DFT results

## amorphous InGaZnO4 (cooled at 3 K/ps), O atom (bonded to 4 In and 1 Zn; 2.58 Å from the defect) at an O vacancy (charge 0; the missing O was bonded to 2 In and 1 Ga; nearest metals Ga at 1.5 Å, In at 1.8 Å, In at 2.4 Å, Zn at 3.2 Å and Zn at 3.2 Å)
r²SCAN results
remark: not checked against measurements; a learned potential made the glass; with the core hole its sign may differ
initial-state O 1s binding-energy shift (relative to its element's mean in the defect-free film): 0.14 eV
initial-state O 1s binding-energy shift (relative to the same atom without the defect): 0.12 eV